Simulation summary

## 4H-SiC in No. 186, niobium replacing silicon (Nb_{Si}), 4H polytype, charge -1, spin 1, on the quasi-cubic site of Si, about C3v symmetry, nucleus: Si with 4 C at 1.88 to 1.90 Å, 4.52 Å from the atom with the most spin, mean of 3 alike
DD-PBE0 on HSE06 geometries results
remark: the isotropic part lacks core polarization
isotropic ²⁹Si hyperfine coupling a: -2.95 MHz
axial ²⁹Si hyperfine coupling b (A∥ = a + 2b): -0.12 MHz

## c-Si, gold–indium complex (Au_{Si}–In_{Si}), charge +1, spin 1/2, about Cs symmetry, nucleus: Si with 3 Si at 2.33 to 2.35 Å and 1 In at 2.54 Å, 6.27 Å from the atom with the most spin
PBEsol on HSE06 geometries results
remark: the isotropic part lacks core polarization
isotropic ²⁹Si hyperfine coupling a: -11.5 MHz
axial ²⁹Si hyperfine coupling b (A∥ = a + 2b): -6.76 MHz